Simulation summary

Formula & Case & Functional & Remark & Adsorption energy (negative if bound) [eV] \\
\hline
GaMe3 adsorbed on amorphous SiO2 with 4.1 OH per nm² & molecularly adsorbed at 0.69 per nm² & HSE06-D3//r2SCAN+rVV10 & the same calculation in r2SCAN+rVV10 missed its lab check; one small patch, and a learned potential made the glass; the surface is metastable, as it has a lower form & -0.73 \\